Simulation summary

At the DFT (LDA) level, a two-dimensional (2D) nanosheet of AgGeSeS2 (C2/m) (1 ML) shows a cleavage energy of 0.27 J/m². At the DFT (r2SCAN) level, Mn2SrF6(010) (C2/m) (t_film = 8.1 Å) (remark: not the ground state) shows a largest spin moment on one atom of 4.393 μB. According to PET-OMat-S (machine-learned potential), Cu2Fe4ZrHf3 (P1) has a formation energy of -0.13 eV per atom. According to DFT (r2SCAN), Au4Ca3Ge2(001) (C2/m) (t_film = 15.9 Å) has a surface energy of 0.67 J/m². At the DFT (r2SCAN) level, a neutral Sc-on-Ag antisite in Mg2Sc2Au2AgZn (P-4m2) (32-atom cell, from the pure elements) shows a formation energy of 0.85 eV. At the PBEsol+D3 level, a neutral C vacancy in γ-K2CO3 (24 atoms/cell) shows a computed widest gap near the Fermi level of 2.370 eV and a computed gap between filled and empty levels of 2.370 eV. At the DFT (r2SCAN) level, SnGe3Si10 (Cm) shows a lattice constant a of 28.10 Å, a lattice constant b of 3.935 Å and a lattice constant c of 5.565 Å. According to DFT (PBEsol), a Cu atom occupying a Zn lattice site (8-fold site) in Zn3Ca5 (Fmmm) (1 out of 12) has a density of states within about 0.4 eV of the Fermi level of 0.877 states/eV per atom. At the DFT (PBEsol) level, FeCuCa2O3S(100) (P4/nmm) (t_film = 9.4 Å) shows a mean distance to the nearest neighbour of 2.076 Å, a distance between the film's outermost nuclei of 7.987 Å and a shortest distance between two atoms of 1.834 Å. According to r2SCAN+SOC, a Co atom occupying a Pd lattice site in B19 PdTi (Pmma) (doped with 6.25% cobalt) has a density of states within about 0.4 eV of the Fermi level of 1.060 states/eV per atom. According to MS-PBEl, PdPt2Ge4 (R-3m) (remark: doubtful: it includes the strain energy of another functional's geometry) has a formation energy of -0.44 eV per atom. At the DFT (PBEsol) level, a neutral vanadium vacancy in TaHf2VC4 (R-3m) (32 atoms/cell) shows a density of states within about 0.4 eV of the Fermi level of 0.318 states/eV per atom. At the hybrid DFT (HSE06) level, a neutral Pd vacancy (site 2 of 2) in Pd3Cu3Sn2 (Pmm2) (32-atom cell, from the pure elements) (remark: doubtful: it includes the strain energy of another functional's geometry) shows a formation energy of 1.33 eV. At the DFT (PBEsol) level, a neutral vanadium vacancy in VTi2CN2 (I4/mmm) (30 atoms/cell) shows a density of states within about 0.4 eV of the Fermi level of 0.307 states/eV per atom. At the DFT (PBEsol) level, HfPt3La2Ge4 (P-4m2) shows a formation energy of -0.97 eV per atom. At the PET-OMat-S (machine-learned potential) level, Mo4W2NbTa (P2/m) shows a volume of 16.4 Å³ per atom. At the HSE03 level, the (010) surface of NaO3 (Imm2) (8.1 Å film) (remark: doubtful: it includes the strain energy of another functional's geometry) shows a surface energy of 0.53 J/m². According to DFT (r2SCAN), HgCu2SiS4(100) (I-42m) (t_film = 5.4 Å) has an electron affinity of 4.81 eV. At the DFT (r2SCAN) level, a neutral Sb-on-Al antisite (next to 2 As and 2 Sb) in InAl3As3Sb (P1) (32-atom cell) shows a mean outward shift of the defect site's first shell of neighbours of 0.275 Å and a largest shift of a host atom of 0.475 Å. At the hybrid DFT (HSE06) level, BiAu2BaSb(100) (P4/nmm) (t_film = 7.4 Å) shows a work function of 4.07 eV. According to DFT (PBEsol), Co2IrTi3 (P-3m1) has a volume of 13.5 Å³ per atom. According to B3LYP, TiHfGe2O8 (P2) has a computed widest gap near the Fermi level of 4.592 eV and a computed gap between filled and empty levels of 4.592 eV. According to DFT (r2SCAN), Zn substituting for Ni in LaNi2Al5 (Immm) (1 in 8) has a lattice constant a of 4.024 Å, a lattice constant b of 7.063 Å, a lattice constant c of 9.657 Å, a mean distance from the doped site to its 7 nearest neighbours of 2.563 Å and a change in volume per atom of 0.913 %. According to HISS, Sn4PbS5(100) (I4) (t_film = 4.6 Å) has a computed smallest direct gap of 1.169 eV.